Computed values

Compound & Space group & Theory & Result \\
\hline
Sc2HfInC & P4/mmm & r²SCAN & ε$_2$^inter(3 eV) 24; ε$_2$^inter(5 eV) 8.2 \\
tetragonal Pd$_{12}$GeBi$_3$ & P4/mmm & r²SCAN & ε$_2$^inter(0.5 eV) 44; ε$_2$^inter(0.75 eV) 24; ε$_2$^inter(1 eV) 24; ε$_2$^inter(1.25 eV) 27; ε$_2$^inter(1.5 eV) 37; ε$_2$^inter(2 eV) 37 \\
Y3Pd4Ge4 & Immm & r²SCAN & ε$_2$^inter(0.5 eV) 34; ε$_2$^inter(0.75 eV) 22; ε$_2$^inter(1 eV) 17; ε$_2$^inter(1.25 eV) 21; ε$_2$^inter(1.5 eV) 17; ε$_2$^inter(2 eV) 17 \\
tetragonal GaInAu$_2$Sr & P4/nmm & r²SCAN & ε$_2$^inter(3 eV) 5.1; ε$_2$^inter(5 eV) 5.7 \\
orthorhombic Pt$_5$RuHf$_2$ & Pbam & r²SCAN & ε$_2$^inter(0.5 eV) 42; ε$_2$^inter(0.75 eV) 32; ε$_2$^inter(1 eV) 27; ε$_2$^inter(1.25 eV) 20; ε$_2$^inter(1.5 eV) 18; ε$_2$^inter(2 eV) 22 \\
orthorhombic Cu$_3$Pd$_4$La$_2$ & Cmce & r²SCAN & ε$_2$^inter(3 eV) 14; ε$_2$^inter(5 eV) 7.8 \\
orthorhombic Au$_6$Mg$_5$ & Immm & r²SCAN & ε$_2$^inter(3 eV) 3.4; ε$_2$^inter(5 eV) 2.7 \\
MoB3 & R-3m & r²SCAN & ε$_2$^inter(0.5 eV) 19; ε$_2$^inter(0.75 eV) 15; ε$_2$^inter(1 eV) 14; ε$_2$^inter(1.25 eV) 16; ε$_2$^inter(1.5 eV) 17; ε$_2$^inter(2 eV) 14 \\
orthorhombic Al$_8$Pd$_3$Sr$_3$ & Immm & r²SCAN & ε$_2$^inter(3 eV) 12; ε$_2$^inter(5 eV) 4.7 \\
tetragonal SnMoHf & I4mm & r²SCAN & ε$_2$^inter(0.5 eV) 0.53; ε$_2$^inter(0.75 eV) 14; ε$_2$^inter(1 eV) 31; ε$_2$^inter(1.25 eV) 33; ε$_2$^inter(1.5 eV) 30; ε$_2$^inter(2 eV) 29 \\
Mg2Pd3Sn & R-3m & r²SCAN & ε$_2$^inter(0.5 eV) 73; ε$_2$^inter(0.75 eV) 61; ε$_2$^inter(1 eV) 43; ε$_2$^inter(1.25 eV) 42; ε$_2$^inter(1.5 eV) 29; ε$_2$^inter(2 eV) 16 \\
hexagonal Mo$_3$Hf$_2$Si & P6$_3$/mmc & r²SCAN & ε$_2$^inter(0.5 eV) 74; ε$_2$^inter(0.75 eV) 53; ε$_2$^inter(1 eV) 40; ε$_2$^inter(1.25 eV) 38; ε$_2$^inter(1.5 eV) 37; ε$_2$^inter(2 eV) 28 \\
MnCoIr2 & I-4m2 & r²SCAN & ε$_2$^inter(0.5 eV) 122; ε$_2$^inter(0.75 eV) 86; ε$_2$^inter(1 eV) 58; ε$_2$^inter(1.25 eV) 50; ε$_2$^inter(1.5 eV) 44; ε$_2$^inter(2 eV) 34 \\
orthorhombic CuAsTe & Pnma & r²SCAN & ε$_2$^inter(3 eV) 13; ε$_2$^inter(5 eV) 8.9 \\
cubic PdRhZrSc & F-43m & r²SCAN & ε$_2$^inter(0.5 eV) 89; ε$_2$^inter(0.75 eV) 32; ε$_2$^inter(1 eV) 19; ε$_2$^inter(1.25 eV) 17; ε$_2$^inter(1.5 eV) 14; ε$_2$^inter(2 eV) 7.5 \\
tetragonal Pd$_8$P & I4/mmm & r²SCAN & ε$_2$^inter(3 eV) 10; ε$_2$^inter(5 eV) 5.6 \\
orthorhombic InZn$_6$Ag & Pmm2 & r²SCAN & ε$_2$^inter(0.5 eV) 88; ε$_2$^inter(0.75 eV) 51; ε$_2$^inter(1 eV) 40; ε$_2$^inter(1.25 eV) 57; ε$_2$^inter(1.5 eV) 60; ε$_2$^inter(2 eV) 36 \\
anti-Th3P4-type Pr$_4$As$_3$ & - & r²SCAN+rVV10 & ε$_2$^inter(0.5 eV) 61; ε$_2$^inter(0.75 eV) 15; ε$_2$^inter(1 eV) 11; ε$_2$^inter(1.25 eV) 16; ε$_2$^inter(1.5 eV) 15; ε$_2$^inter(2 eV) 10 \\
cubic AuRhTa$_6$ & Pm-3 & r²SCAN & ε$_2$^inter(0.5 eV) 97; ε$_2$^inter(0.75 eV) 62; ε$_2$^inter(1 eV) 59; ε$_2$^inter(1.25 eV) 48; ε$_2$^inter(1.5 eV) 44; ε$_2$^inter(2 eV) 35 \\
orthorhombic PtYCaSi$_3$ & Imm2 & r²SCAN & ε$_2$^inter(0.5 eV) 33; ε$_2$^inter(0.75 eV) 21; ε$_2$^inter(1 eV) 16; ε$_2$^inter(1.25 eV) 18; ε$_2$^inter(1.5 eV) 19; ε$_2$^inter(2 eV) 14 \\
orthorhombic CeRb$_5$O$_4$ & Cmmm & r²SCAN+rVV10 & ε$_2$^inter(0.5 eV) 0.00; ε$_2$^inter(0.75 eV) 5.7; ε$_2$^inter(1 eV) 6.6; ε$_2$^inter(1.25 eV) 2.0; ε$_2$^inter(1.5 eV) 0.84; ε$_2$^inter(2 eV) 0.24 \\
YbBi2 & Cmcm & r²SCAN+rVV10 & ε$_2$^inter(3 eV) 13; ε$_2$^inter(5 eV) 6.3 \\
monoclinic YLa$_2$CaTe$_4$ & P2/m & r²SCAN+rVV10 & ε$_2$^inter(3 eV) 2.3; ε$_2$^inter(5 eV) 9.2 \\
Zr3ZnC & Cmcm & r²SCAN & ε$_2$^inter(3 eV) 11; ε$_2$^inter(5 eV) 8.5 \\
Sr2PdSi2 & C2/m & r²SCAN & ε$_2$^inter(3 eV) 8.3; ε$_2$^inter(5 eV) 5.8 \\
tetragonal PtRhYCa & P4mm & r²SCAN & ε$_2$^inter(3 eV) 6.4; ε$_2$^inter(5 eV) 8.9 \\
rhombohedral Ga$_6$PdIrBa$_2$ & R-3m & r²SCAN & ε$_2$^inter(0.5 eV) 53; ε$_2$^inter(0.75 eV) 47; ε$_2$^inter(1 eV) 30; ε$_2$^inter(1.25 eV) 30; ε$_2$^inter(1.5 eV) 27; ε$_2$^inter(2 eV) 18 \\
cubic BiSn$_2$In & Fm-3m & r²SCAN+rVV10 & ε$_2$^inter(0.5 eV) 66; ε$_2$^inter(0.75 eV) 41; ε$_2$^inter(1 eV) 30; ε$_2$^inter(1.25 eV) 24; ε$_2$^inter(1.5 eV) 22; ε$_2$^inter(2 eV) 26 \\
tetragonal CuIrSrGe$_2$ & I-4m2 & r²SCAN & ε$_2$^inter(3 eV) 11; ε$_2$^inter(5 eV) 6.6 \\
tetragonal Ag$_3$Y$_2$Ba & P4/mmm & r²SCAN & ε$_2$^inter(0.5 eV) 79; ε$_2$^inter(0.75 eV) 39; ε$_2$^inter(1 eV) 20; ε$_2$^inter(1.25 eV) 14; ε$_2$^inter(1.5 eV) 7.0; ε$_2$^inter(2 eV) 4.7 \\
hexagonal RhSc$_2$As$_2$ & P6$_3$/mmc & r²SCAN & ε$_2$^inter(3 eV) 16; ε$_2$^inter(5 eV) 10 \\
orthorhombic Ga$_4$InMg$_3$ & Pmma & r²SCAN & ε$_2$^inter(0.5 eV) 227; ε$_2$^inter(0.75 eV) 105; ε$_2$^inter(1 eV) 57; ε$_2$^inter(1.25 eV) 37; ε$_2$^inter(1.5 eV) 30; ε$_2$^inter(2 eV) 20 \\